| compound | case | theory | remark | quadrupole coupling C_Q of ¹⁷O [MHz] | field-gradient asymmetry η |
|---|---|---|---|---|---|
| amorphous InGaZnO4 of low density (4.75 g/cm³) | O atom (bonded to 2 In and 1 Ga; 3.35 Å from the defect) at interstitial H (charge +1; as a hydroxyl; nearest metals In at 2.6 Å, In at 2.6 Å, In at 3.0 Å, Ga at 3.0 Å and Zn at 3.3 Å) | r2SCAN | such values missed their lab check; a learned potential made the glass | 4.53 | 0.21 |